HSE06-D3(BJ)//r²SCAN+rVV10 run on Cl-terminated Si0.5Ge0.5(100)-(2×1) with one Cl per dimer atom, etch step (*Ge)(*Si)(*SiCl)GeCl + HCl(g) → (*Ge)(*SiCl)GeCl2 + *SiH (HCl breaking the Ge-Si back bond), at the Ge that starts bonded to Cl at 2.16, Si at 2.41, Si at 2.47 and Ge at 2.44 Å, whose 2.41 Å bond breaks, 1.22 nm² cell (remark: not checked against measurements; one random arrangement of the alloy) finished: energy of adsorption before reaction (negative = favourable) = -0.17 eV, net energy change from non-interacting reactants to product at the preferred site among those tested = 0.36 eV
PBEsol run on 8-formula-unit SrTiO3 perovskite supercell with 4 Zr substituted for Ti, one quasi-random cell, stress-free, space group Cc, pseudocubic axes a ≤ b ≤ c, single domain at 0 K and fixed strain (remark: the same calculation in r2SCAN+rVV10 missed its lab check; the cell is polar, so this may be a frozen ferroelectric's response; omits the quantum motion that keeps real SrTiO3 non-polar) finished: smallest principal value of the zero-frequency dielectric tensor = 50.6, principal static dielectric constant ε2 (ε1 ≤ ε2 ≤ ε3) = 57.9, largest principal static dielectric constant = 86.3
scalar-relativistic r²SCAN run on Sc–Co pair (neutral atoms, isolated), lowest unrestricted SCF solution located finished: N↑ − N↓ at 1.1 Å separation = 0.00, N↑ − N↓ at 1.2 Å separation = 0.00, N↑ − N↓ at 1.3 Å separation = 0.00, N↑ − N↓ at 1.4 Å separation = 0.00, N↑ − N↓ at 1.5 Å separation = 0.00, N↑ − N↓ at 1.6 Å separation = 0.00
HSE06 on r²SCAN+rVV10 geometries run on unsupported (100) nanosheet comprising 6 cationic layers of antipolar Pbca-Hf0.5Zr0.5O2, indices defined for lattice constants 10.0, 5.2, 5.1 Å, hafnium and zirconium occupying alternate planes, double-sided adsorption with 3 H2O per side in a 27 Å² cell (remark: not checked against measurements) finished: relative energy (references: bulk monoclinic P21/c and free H2O, 0 K) = -28.2 meV per cation, bulk energy difference ΔE, parent phase minus monoclinic (P21/c) phase = 55.4 meV per cation